Calculated properties

## Hf2Rh3Sc in P4/mmm
DFT-PBEsol results
mean atomic volume: 16.7 Å^3/atom

## Au3SbSe4 in I-42m
DFT-PBEsol results
elastic constant C33: 72.66 GPa
elastic constant C44: 17.30 GPa
ω_max(Γ) of the simulation cell: 177.7 cm⁻¹
νH: 0.422
polycrystalline longitudinal sound velocity: 3.187 km/s
transverse wave speed cT in a polycrystalline solid: 1.169 km/s

## LaPPt5 in P4/mmm
DFT-HSE06 results
mean atomic volume: 17.1 Å^3/atom

## dilithium oxide in Pnma
WC results
calculated lowest direct band-gap energy E_dir: 5.705 eV

## RbLi5H4At2 in C222
DSH results
calculated band gap: 4.88 eV

## AgGa2LiTe4 in I-4
PBE0 results
calculated lowest direct band-gap energy E_dir: 2.489 eV

## AlCLaY2 in P4/mmm
DFT-r2SCAN results
bulk modulus: 71 GPa

## Cl6PRb in C2/m
DFT-PBEsol results
lattice parameter a: 10.46 angstrom
c: 7.644 angstrom
volumetric mass density: 2.413 g/cm^3
nearest-neighbor distance averaged over all atoms: 2.316 angstrom
angle β between the conventional lattice vectors a and c: 126.1 degrees